Task: estimate the r2SCAN result for Tl₂Ag₃(PO₄)₃ (space group C2/c, monoclinic).
Answer: elastic modulus c11 130 GPa, elastic modulus c12 61.9 GPa, elastic modulus c13 80.9 GPa, elastic modulus c22 109 GPa, elastic modulus c23 61.2 GPa and elastic modulus c33 141 GPa

Q: What does r2SCAN give for spinel MgRh2O4 (space group Fd-3m)?
A: The elastic modulus c11 is 247 GPa, the elastic modulus c12 is 159 GPa and the elastic modulus c44 is 69.0 GPa.